- tetragonal RbCdAs (P4/nmm), in the KCdAs lattice: PBEsol computed energy band gap 0.3 eV
- tetragonal ScIr2NiB (P4/mmm): r²SCAN E_form -0.7 eV per atom
- TiTa2Si2C5 (P3m1): AM05 E_form 0.0 eV per atom
- orthorhombic InGa3NP2As (Pmm2), under biaxial strain of +3% in the (001) plane: r²SCAN (remark: without LO-TO splitting) maximum zone-center phonon frequency (no LO-TO splitting) 544 cm^-1
- rhombohedral GeHgSe2 (R3m): r²SCAN+rVV10 E_form 0.0 eV per atom
- CdRhNiPb (F-43m): LDA frequency of the lowest Γ-point optical mode (negative values denote imaginary frequencies) 101.1 cm^-1
- tetragonal Cs3Ag2Br (P4/mmm): HSE06 frequency of the lowest Γ-point optical mode (negative values denote imaginary frequencies) 24.54 cm^-1
- orthorhombic ScMoN3 (Ama2), under biaxial strain of +1.5% in the (100) plane: HSE06 (remark: without LO-TO splitting) maximum zone-center phonon frequency (no LO-TO splitting) 950 cm^-1